Compound	System	Functional	Remark	Log10 of the backward rate constant in s⁻¹ (300 °C, per site at unit coverages)
reaction Si2H6* + Br* → SiH3SiH2* + HBr* on Si-terminated C54-TiSi2(111) precovered with 8.8 Br per nm²	1.36 nm² cell	harmonic transition-state theory on rev-vdW-DF2	this method missed its lab check on clean surfaces' barriers; the surface itself rearranges; an adsorbed state may be short-lived; the layer rearranges into a higher form than its reference, and a lower one may exist; the layer has a lower arrangement that the search missed; the barrier may be too high, as the path starts above the reactants' lowest state; the layer rearranges into a lower form than its reference; the search may have missed a lower arrangement of the layer; may include a further rebuilding of the surface; the layer is metastable	5.5